{"formula": "Si", "sg": "I-43m", "xc": "r²SCAN", "C11 [GPa]": 159, "C12 [GPa]": 50.1, "C44 [GPa]": 49.6}